[B3LYP-D4/C-PCM with no outer waters] aqueous [Ti(C5H7O2)(H2O)4]²⁺, octahedral, doublet, ligand bound by 2 carbonyl O; ligand, in any protonation state: acetylacetonate: shortest bond length from Ti to the ligand's carbonyl O = 1.941 Å, longest bond length from Ti to the ligand's carbonyl O = 1.952 Å, length of the shortest Ti–OH₂ bond = 2.085 Å, maximum Ti–O distance to coordinated water = 2.126 Å